First-principles data

Formula & Symmetry & Theory & V/N [Å^3/atom] \\
\hline
tetragonal Cd$_{3}$Hg$_{2}$S$_{4}$Se & I-4m2 & DFT-HSE06 & 26.4 \\